Computed values

| formula | space group | functional | remark | ΔHf [eV atom⁻¹] | observed |
|---|---|---|---|---|---|
| Fe4CoAl | P4/mmm | PBEsol | - | -0.11 | - |
| Zr5Se4 | I4/m | PET-MAD-S 1.6 (machine-learned potential) | - | -1.29 | - |
| Ni3Ge | I4/mmm | SCAN+rVV10 | doubtful: it includes the strain energy of another functional's geometry | -0.27 | Ni3Ge (Pm-3m): formation enthalpy = -117 kJ/mol |
| La2Co2BC3 | P1 | r²SCAN | - | -0.34 | - |
| Ti4CuGa5 | P4/m | r²SCAN | - | -0.46 | - |
| Ti6Sn2Pt | P-62m | HSE06 | - | -0.48 | - |
| ordered BeZn0.5Cd0.5Si2P4 | C2 | PBEsol | - | -0.22 | - |
| Ba4AuPTeS | Pm | PBEsol | - | -1.32 | - |
| Fe12Ga3Ge | Imm2 | PET-OMat-S (machine-learned potential) | - | -0.11 | - |
| WMo3Se4Te4 | Cm | r2SCAN+D3(BJ) | - | -0.46 | - |
| La3BiSe2 | P-3m1 | r2SCAN+D3(BJ)-ATM | - | -1.94 | - |
| ordered In0.4Ga0.2Al0.4As | C2 | SevenNet-0 (machine-learned potential) | - | -0.36 | - |
| Rb2MgHF3 | Immm | r²SCAN | - | -2.59 | - |
| Y3CuZnAg | I4/mmm | r2SCAN+D3(BJ) | - | -0.31 | - |
| Ti3RuPd4 | P4/mmm | HSE06 | doubtful: it includes the strain energy of another functional's geometry | -0.82 | - |
| Cs2NaLiGe2F12 | C2 | r²SCAN | - | -2.97 | - |
| Cs2InCrCl6 | Fm-3m | optPBE-vdW | not the ground state; doubtful: it includes the strain energy of another functional's geometry | -1.71 | - |
| LuPtAl | Pnma | MACE-MPA-0 (machine-learned potential) | - | -1.20 | - |
| In7P4As3 | Cm | SCAN | doubtful: it includes the strain energy of another functional's geometry | -0.32 | - |
| Mg2ZnSn5O8 | Pmm2 | rVV10 | - | -1.64 | - |
| Ba2SrAu3O6 | C2/m | LDA | doubtful: it includes the strain energy of another functional's geometry | -1.61 | - |
| RbSnTe2S | P-1 | PBEsol | - | -0.55 | - |
| V5Ir4Pt | P4/mmm | vdW-DF3-opt1 | doubtful: it includes the strain energy of another functional's geometry | -0.52 | - |
| Co4Pt5Ni4 | I4/m | MACE-MPA-0 (machine-learned potential) | - | -0.05 | - |